Computed values

- W (Pm-3n), B trapped at a vacancy, the lowest of the inequivalent W sites, B next to 8 W: r²SCAN (remark: not checked against measurements) interstitial B–vacancy binding energy without zero-point correction (positive = attractive) 3.17 eV, Eb of interstitial B to the vacancy (with ZPE, Eb > 0 for attraction) 3.22 eV
- C2H4* → CH2CH* + H* on Hf/N-terminated HfN(100): rev-vdW-DF2 r(C···H) of the scissile bond in the transition structure 1.76 Å, rigid-slab imaginary frequency at the first-order saddle point, given as a positive number 621 1/cm, net QTAIM charge on the adsorbate in the transition state -1.05 e, ZPE difference between transition state and initial state -0.12 eV
- elemental tin (Sn) (I41/amd), β-tin-type (A5) structure, tensile loading along [001] with all remaining stresses relaxed to zero: r²SCAN (remark: past the first instability in r2SCAN) true stress σ at a tensile strain of 5% 2.64 GPa, true stress σ at a tensile strain of 7.5% 3.30 GPa, true stress σ at a tensile strain of 10% 3.73 GPa, true stress σ at a tensile strain of 12.5% 3.97 GPa, true stress σ at a tensile strain of 15% 4.03 GPa, true stress σ at a tensile strain of 17.5% 3.91 GPa
- hydrogenated a-SiC containing 42 atom % H (Si40C44H60 supercell), reaction Si-C + HCl → Si-Cl + H-C of one molecule with one Si-C bond, for one 1.9 Å bond chosen for a low-energy transition state, attacked Si bonded to 4 C, leaving C bonded to 4 Si at 84°, 104° and 136° to that bond: PBE0-D3(BJ) on r2SCAN+rVV10 geometries (remark: not checked against measurements; the glass is a bond-switching model) ΔE(free molecule + empty glass → pre-reaction complex) -0.25 eV
- PbZrO3 (Pbam), interstitial Mn: r²SCAN (remark: a lower state may be missing) number of unpaired electrons in the +4 charge state 3, number of unpaired electrons in the +3 charge state 4, number of unpaired electrons in the +2 charge state 3, number of unpaired electrons in the +1 charge state 4, number of unpaired electrons in the 0 charge state 3, number of unpaired electrons in the -1 charge state 4
- Ga vacancy with added 3 H near the interface of pseudomorphic Al0.25Ga0.75N on GaN(0001), 4.2 Å into the Al0.25Ga0.75N from interface 1, the Ga face, (0001), of GaN against Al0.25Ga0.75N: r²SCAN (remark: one site in one model; this method missed its lab check) equilibrium N-H bond length, charge state 0 1.022 Å, N-H stretch harmonic vibrational frequency in the 0 charge state 3385 1/cm, anharmonic ν̃(N–H) stretch, charge state 0 3210 1/cm, harmonic ω(N-D) at charge state 0 2473 1/cm, anharmonic N-D stretch wavenumber at charge state 0 2380 1/cm
- zirconium disilicide (ZrSi2) (Cmcm), Ge-for-Si substitution, most stable of the symmetry-inequivalent sites: optB86b-vdW on r2SCAN geometries (remark: not checked against measurements) solution energy of Ge relative to bulk Ge and bulk Si 0.06 eV
- As on the Si site at the tetragonal MoSi2(110)/O-terminated α-quartz SiO2(0001) coincidence interface, most compressed Si site, solute density 1/1.59 nm⁻², coincidence cell 9:7, twist 19°, ε(SiO2) = 4.4%, 4%: r²SCAN (remark: not checked against measurements; an idealized interface, with no sites tried inside the SiO2; the partner has distorted) E_seg vs. substitutional solute in bulk MoSi2 (E_seg < 0: segregation favored) 1.52 eV
- indium monophosphide (InP) (F-43m), Mg on In's site at the P core of the 30° Shockley partial, Burgers vector 1/6⟨112⟩, line along ⟨110⟩, glide plane (111), core structure: glide set, with its core atoms paired along the line, one defect per 16.7 Å of line: HSE06 on r2SCAN geometries (remark: the same calculation in r2SCAN missed its lab check in Si; includes the potential of a charged line, which depends on the cell) Eb to the dislocation (q = -1, Eb > 0 attractive) 0.41 eV
- the first transition state in the aqueous cleavage of the Si-O bond of Si(OH)3-OSi(CH3)3 (a cluster model of a silylated oxide or low-k film) by HF with H3O⁺, 3 further explicit waters, etchant at 1 mol/L, its parts already together, associative path; at this point: Si-F forms and 3 H transfers: B3LYP-D4/C-PCM Si(central)–O(leaving) bond length 1.611 Å, magnitude of the imaginary frequency ν‡ 205 1/cm, incipient Si–F bond length 2.178 Å, angle between the incoming and leaving groups at the reaction center 85 degrees
- amorphous Ga-Zn-O with Ga:Zn = 1:5, Zn atom (bonded to 4 O; 2.44 Å from the defect) at interstitial H (charge +1; as a hydroxyl; nearest metals Zn at 2.3 Å, Zn at 2.4 Å, Zn at 2.4 Å, Ga at 2.6 Å and Zn at 3.1 Å): LAK on r2SCAN geometries (remark: such values missed their lab check; a learned potential made the glass; includes a lasting rearrangement of the glass) ⁶⁷Zn NMR quadrupolar coupling parameter C_Q -27.1 MHz
- antipolar o-HfO2 (Pbca) with 6.25% of cation sites occupied by Al and 3.12% by Mo, stress-free, Hf29Al2MoO64 SQS supercell, one configuration: GGA-PBEsol (remark: not checked against measurements) smallest pseudocubic lattice constant 4.963 Å, length of the middle pseudocubic axis 5.028 Å, longest pseudocubic lattice constant 5.189 Å
- palladium monosilicide (PdSi) (Pnma), MnP-type, b < a < c, uniaxial tension along [100], all other stress components relaxed: r²SCAN volume change at 1% tensile strain 0.3 %, volume change at 2.5% tensile strain 0.7 %, volume change at 5% tensile strain 1.1 %, volume change at 7.5% tensile strain 1.6 %, volume change at 10% tensile strain 1.8 %, volume change at 12.5% tensile strain 2.1 %
- β-phase Si3N4(0001) at coverages of 6.0 NH2 nm⁻² and 6.0 NH nm⁻², reaction N-SiH2(NHtBu)* + H → N-SiH2* + tBuNH2 (ligand's removal by a hydrogen atom; following N-H* + SiH2(NHtBu)2 → N-SiH2(NHtBu)* + tBuNH2; the grafted Si is bonded to one NH of the surface), cell area 1.50 nm²: HSE06-D3(BJ)//r2SCAN+rVV10 with a ωB97M-V cluster correction (remark: not checked against measurements; the saddle covers only part of the step) ΔE‡ relative to the adsorbed reactants 0.52 eV, TS energy relative to isolated reactants 0.57 eV, backward activation energy from the adsorbed product complex 0.19 eV
- Zr2Al2O7 glass, reaction Zr-O + H2 → Zr-H + H-O of one molecule with one Zr-O bond, at one representative 2.21 Å Zr–O bond, attacked Zr coordinated by 7 O, leaving O by 2 Al and 1 Zr at 97° and 139° to that bond: r2SCAN+rVV10 (remark: not checked against measurements; a learned potential made the glass; the search is unsure in glasses with a metal) ΔE(free molecule + empty glass → pre-reaction complex) 1.08 eV
- polar orthorhombic (Pca21) ZrO2 with La on 6.25% of the cation sites and Ta on 6.25% of the cation sites, (001) film, 0% biaxial strain, Zr28La2Ta2O64 SQS cell, homogeneous polarization switching via the tetragonal phase: GGA-PBEsol (remark: not checked against measurements) barrier height for polarization switching 30.7 meV per formula unit, ΔE between final and initial polarization states, E_final − E_initial, with dopants kept on their original sites -6.4 meV per formula unit, spontaneous polarization Ps (half the switched charge along c) 51.4 μC cm⁻²
- hydrogen interstitial defect in a-In-Zn-O, In/Zn = 1/2, mean over samples, Fermi level at the conduction band minimum, against ½H2: HISS (remark: a learned potential made the glass; the activation energy is too high, to judge by measurements) ΔEf(min) + ΔEm(long-range) for charge state +1 0.32 eV
- amorphous In-Ga-Zn oxide (In:Ga:Zn = 1:4:1), O atom (neighbours Ga at 1.84 Å (which has 4 O), Ga at 1.87 Å (5 O), In at 2.19 Å (5 O)), defect-free, quenched sample 4, 1 eV broadening, energy scale calibrated to ZnO's measured peak: LAK with a full core hole on r2SCAN geometries (remark: not checked against measurements; a learned potential made the glass) oxygen K-edge photoabsorption cross section at peak 1 of 4 1.05 Mb, oxygen K-edge photoabsorption cross section at peak 2 of 4 0.79 Mb, maximum cross-section of the 3rd of 4 peaks in the O K-edge absorption spectrum 0.61 Mb, O K-edge absorption cross section at the 4th of 4 peaks 0.41 Mb
- OH/H2O-terminated GaN(0001) in a 3:1 ratio over all outermost Ga atoms, reaction O-H* + Ti(NMe2)4 → O-Ti(NMe2)3* + HNMe2 (first ligand exchange), 1.05 nm² supercell: HSE06-D3(BJ)//r2SCAN+rVV10 (remark: not checked against measurements; the polar slab has an unscreened field) E_ads before reaction (negative = bound) -0.79 eV
- polar orthorhombic (Pca21) HfO2 with Al on 12.5% of the cation sites and Mo on 6.25% of the cation sites, unstressed, one Hf26Al4Mo2O64 SQS, +P to −P along the lowest unconstrained path located, 32 f.u. switched: r2SCAN+rVV10 (remark: the saddle is unconfirmed) average volume per cation in the transition-state structure 33.05 Å^3, calculated energy band gap (at the transition state) 2.08 eV
- the gas-phase protolysis MoCl3F3 + HCl → MoCl4F2 + HF: ωB97M-V//ωB97X-D3(BJ) κ_Eckart (highest TS, 100 °C) 1.2, κ_Eckart (highest TS, 200 °C) 1.1, κ_Eckart (highest TS, 300 °C) 1.1, κ_Eckart (highest TS, 400 °C) 1.1
- gallium monoarsenide (GaAs), Hf-for-Ga substitution, charge 0, spin 1/2, about D2 symmetry, nucleus: Ga with 4 As at 2.44 to 2.46 Å, 4.06 Å from the atom with the most spin, mean of 4 alike: r2SCAN on HSE06 geometries (remark: another electronic state than HSE06's) spin density integrated over the atom's Voronoi cell 0.010 electrons
- cubic boron monoarsenide, Mo-for-B substitution, 1 × 10²⁰ cm⁻³ neutral defects, each with 1 unpaired spin: r2SCAN + T-matrix and Boltzmann transport (remark: this method missed its lab check; leaves out scattering by the defect's spin or reorientation; rough, as its electronic state depends on the k-points) κph at 300 K for a 20 nm phonon-boundary scattering length 17.2 W m-1 K-1, κph at 300 K for a 100 nm phonon-boundary scattering length 41.1 W m-1 K-1, κph at 300 K for a 1000 nm phonon-boundary scattering length 70.9 W m-1 K-1
- aluminium nitride (AlN), Mg-for-Al substitution paired with a H interstitial defect, charge +1, spin 1/2, about Cs symmetry, nucleus: Al with 4 N at 1.87 to 1.91 Å, 1.91 Å from the atom with the most spin, mean of 2 alike: r2SCAN on HSE06 geometries ²⁷Al quadrupolar coupling constant 4.75 MHz, spin density integrated over the atom's Voronoi cell -0.004 electrons